First-principles data

* orthorhombic PdSnS in Pca21: hybrid DFT (HSE06) theoretical bandgap energy 0.36 eV